First-principles data

- MoRu2Co (space group P-6m2): revPBE formation energy 0.13 eV/atom
- zirconium palladium platinum silicide Zr$_{2}$PdPtSi$_{4}$ (space group Pm, monoclinic), SL with (m, n) = (2, 2): PET-OMAD-S (machine-learned potential) formation energy -0.77 eV/atom
- ordered Sn$_{0.25}$Si$_{0.5}$Ge$_{0.25}$O$_{2}$ (space group P-4m2, tetragonal), SL with (m, n) = (1, 1): GGA-PBEsol formation energy -2.12 eV/atom
- Fe2CoNiB4 (space group Pm), 1 + 1 superlattice: GGA-PBEsol (remark: doubtful: it includes the strain energy of another functional's geometry) formation energy -0.41 eV/atom
- WGeSi (space group I4mm): MACE-MPA-0 (machine-learned potential) formation energy -0.13 eV/atom
- LaLuO3 (space group P3m1): MACE-MPA-0 (machine-learned potential) formation energy -3.62 eV/atom
- Pb1 S1 Sn1 Te1 (space group Pm, monoclinic), SL with (m, n) = (1, 1): GGA-PBEsol (remark: doubtful: it includes the strain energy of another functional's geometry) formation energy -0.33 eV/atom
- SnNi3 (space group Pmmn): GGA-PBE (remark: doubtful: it includes the strain energy of another functional's geometry) formation energy -0.16 eV/atom [experimental value: SnNi3 (LT, P63/mmc): formation enthalpy = -93.8 kJ/mol (298 K)]
- As2 Nb2 P2 Ta1 V1 (space group Pmm2, orthorhombic), SL with (m, n) = (1, 1): GGA-PBEsol formation energy -0.83 eV/atom
- Li4 O6 Se1 Te1 (space group P1, triclinic), SL with (m, n) = (1, 1): WC (remark: doubtful: it includes the strain energy of another functional's geometry) formation energy -1.56 eV/atom
- RuRhNi$_{2}$ intermetallic (space group P3m1, trigonal): PET-OMat-S (machine-learned potential) formation energy 0.10 eV/atom
- gold copper tin antimonide Au$_{3}$CuSn$_{2}$Sb$_{2}$ (space group P2/m, monoclinic), SL with (m, n) = (1, 1): PET-OMAD-S (machine-learned potential) formation energy -0.10 eV/atom
- ordered LaAl$_{0.5}$Ga$_{0.5}$O$_{3}$ (space group P4/mmm, tetragonal), SL with (m, n) = (1, 1): PBE+D3(BJ) (remark: doubtful: it includes the strain energy of another functional's geometry) formation energy -3.00 eV/atom
- As1 Cd1 Mg2 P1 (space group Pmm2, orthorhombic), SL with (m, n) = (3, 3): MACE-MPA-0 (machine-learned potential) formation energy -0.36 eV/atom
- AlGaPAs (space group R3m), 1 + 1 superlattice: MACE-MPA-0 (machine-learned potential) formation energy -0.46 eV/atom
- ordered InAs$_{0.5}$Sb$_{0.5}$ (space group P-4m2, tetragonal): SCAN (remark: doubtful: it includes the strain energy of another functional's geometry) formation energy -0.24 eV/atom
- Na$_{6}$ZnAlSn intermetallic (space group Cm, monoclinic), SL with (m, n) = (1, 1): r²SCAN (remark: doubtful: it includes the strain energy of another functional's geometry) formation energy -0.07 eV/atom
- Al1 C1 Ga1 O1 (space group P3m1, trigonal), SL with (m, n) = (3, 3): GGA-PBEsol formation energy -0.79 eV/atom
- strontium nitride Sr$_{2}$N (space group R-3m, rhombohedral): r²SCAN formation energy -0.71 eV/atom
- Al4 Cu1 Ni1 Rh1 Ru1 (space group Pmm2, orthorhombic), SL with (m, n) = (1, 1): PET-OMat-S (machine-learned potential) formation energy -0.67 eV/atom
- platinum nickel palladium germanide Pt$_{2}$NiPdGe$_{4}$ (space group P2$_{1}$, monoclinic), SL with (m, n) = (2, 2): optB88-vdW formation energy -0.33 eV/atom
- ordered Ba$_{0.5}$Sr$_{0.5}$PtAs (space group P-3m1, trigonal): GGA-PBEsol formation energy -0.98 eV/atom
- MgGeO3 (space group Cm): GGA-PBEsol formation energy -2.05 eV/atom [experimental value: MgGeO3 (phase not stated): formation enthalpy = -1208.3 kJ/mol (298 K)]
- KLaBi intermetallic (space group Imm2, orthorhombic): LAK (remark: doubtful: it includes the strain energy of another functional's geometry) formation energy -0.50 eV/atom
- Pd2AgSn (space group Fm-3m): SevenNet-l3i5 (machine-learned potential) formation energy -0.40 eV/atom
- CuNiMnIn intermetallic (space group P4/nmm, tetragonal), SL with (m, n) = (1, 1): GGA-PBEsol formation energy 0.01 eV/atom
- ordered HgSe$_{0.5}$S$_{0.5}$ (space group P3m1, trigonal): MACE-MPA-0 (machine-learned potential) formation energy -0.17 eV/atom
- Pt2GeSi (space group Pmc21): rSCAN (remark: doubtful: it includes the strain energy of another functional's geometry) formation energy -0.54 eV/atom
- ordered In$_{0.5}$Ga$_{0.25}$Al$_{0.25}$Sb (space group P-4m2, tetragonal): PET-MAD-S 1.6 (machine-learned potential) formation energy -0.23 eV/atom
- YAuZn intermetallic (space group I4mm, tetragonal): GGA-PBE (remark: doubtful: it includes the strain energy of another functional's geometry) formation energy -0.55 eV/atom
- titanium platinum silicide TiPtSi$_{2}$ (space group Pmn2$_{1}$, orthorhombic): LAK formation energy -0.55 eV/atom
- ordered Mg$_{0.5}$Cd$_{0.5}$SiP$_{2}$ (space group I-4, tetragonal): GGA-PBEsol formation energy -0.32 eV/atom